Computed values

| crystal | space group | method | remark | enthalpy of mixing ΔH_mix from the Cm end members H2CdO2 and H2MgO2 [meV atom⁻¹] |
|---|---|---|---|---|
| H4MgCdO4 | P1 | DFT (LDA) | doubtful: it includes the strain energy of another functional's geometry | 8.621 |